Computed values

formula, system, method, remark, energy above the wurtzite film [meV per formula unit]
"(Ca, Si) co-doped layered hexagonal AlN with 16.7% Ca and 16.7% Si on the cation sites, layers held flat", "0% biaxial strain relative to the wurtzite phase's (0001) plane, one Al32Ca8Si8N48 SQS cell", DFT (LDA), not checked against measurements, 445.9
"Gd-doped layered hexagonal GaN (33.3% of cation sites, layers held flat)", "-3% biaxial strain relative to the wurtzite phase's (0001) plane, one Ga32Gd16N48 SQS cell", r²SCAN+rVV10, not checked against measurements, 421.2